DFT results

Zr8ZnCd3O2 (P1) | r2SCAN | crystal density 7.282 g/cm3 | mean nearest-neighbour (NN) spacing 2.401 Å | a-axis length 6.065 Å | b lattice parameter 6.674 Å | lattice parameter c 7.122 Å | average Zn nearest-neighbor distance 2.663 Å
La3ZnCd2Ga9 (F222) | r2SCAN | crystal density 7.085 g/cm3 | mean nearest-neighbour (NN) spacing 2.697 Å | a-axis length 6.250 Å | b lattice parameter 10.67 Å | lattice parameter c 18.76 Å | average distance from Zn to its 4 nearest neighbors 2.557 Å
FeCoPt2O6 (Cmmm) | r2SCAN | crystal density 9.318 g/cm3 | mean nearest-neighbour (NN) spacing 1.945 Å | a-axis length 6.883 Å | b lattice parameter 9.856 Å | lattice parameter c 3.157 Å | average distance from Co to its 4 nearest neighbors 1.850 Å
barium digermanide (P6/mmm) | r2SCAN | crystal density 5.518 g/cm3 | mean nearest-neighbour (NN) spacing 2.909 Å; vs experiment: BaGe2 (orthorhombic BaSi2 type, Pnma): density 5.14 g/cm³
MgCd4BeS3Te3 (Cm) | r2SCAN | crystal density 4.870 g/cm3 | mean nearest-neighbour (NN) spacing 2.487 Å | a-axis length 15.99 Å | b lattice parameter 4.279 Å | lattice parameter c 9.933 Å | β angle of the conventional unit cell 105.0 deg
U2N2ICl (P4mm) | PBEsol | crystal density 9.011 g/cm3 | mean nearest-neighbour (NN) spacing 2.542 Å | average distance from Cl to its 13 nearest neighbors 3.409 Å | average distance from I to its 13 nearest neighbors 3.595 Å
Hg2GeSiP4 (I-4) | HSE06 | crystal density 5.989 g/cm3 | mean nearest-neighbour (NN) spacing 2.340 Å | a-axis length 5.683 Å | lattice parameter c 10.75 Å | average distance from Hg to its 4 nearest neighbors 2.552 Å
Cs4Mg2Cd2SbAs3 (Fmm2) | r2SCAN | crystal density 4.845 g/cm3 | mean nearest-neighbour (NN) spacing 3.085 Å | a-axis length 9.422 Å | b lattice parameter 9.460 Å | lattice parameter c 17.71 Å | average distance from As to its 4 nearest neighbors 2.787 Å
In6Ga2Te6SeS (P1) | PBEsol | crystal density 6.692 g/cm3 | mean nearest-neighbour (NN) spacing 2.875 Å | a-axis length 7.301 Å | b lattice parameter 8.381 Å | lattice parameter c 8.410 Å | average distance from Se to its 6 nearest neighbors 2.885 Å
Cs2CdGeS3O (P1) | HSE06 | crystal density 4.082 g/cm3 | mean nearest-neighbour (NN) spacing 2.341 Å | a-axis length 6.521 Å | b lattice parameter 6.571 Å | lattice parameter c 6.916 Å | average O nearest-neighbor distance 1.743 Å
Ru2AlGa3 (C2) | HSE06 | crystal density 8.754 g/cm3 | mean nearest-neighbour (NN) spacing 2.556 Å | a-axis length 4.710 Å | b lattice parameter 8.113 Å | lattice parameter c 4.943 Å | β angle of the conventional unit cell 118.3 deg
Ti2V2N (P4/mmm) | PBEsol | crystal density 5.464 g/cm3 | mean nearest-neighbour (NN) spacing 2.147 Å | average distance from Ti to its 2 nearest neighbors 2.049 Å | average distance from V to its 2 nearest neighbors 2.360 Å